DFT results

* BaYIO6 in P312: r²SCAN ab-plane effective electron mass 0.63 mₑ, c-axis electron effective mass 0.66 mₑ
* K2Zr(IO3)6 in R-3: r²SCAN ab-plane effective electron mass 2.5 mₑ, c-axis electron effective mass 2.4 mₑ
* BaFe(AsO4)2 in C2: r2SCAN+U me* along [101] 3.4 mₑ, conduction-band effective mass along b 22 mₑ
* C9H13Cl2N3O in P-1: r2SCAN+rVV10 electron mass 12° off the a-axis 3.2 mₑ, electron effective mass at 13° from [1−10] 7.9 mₑ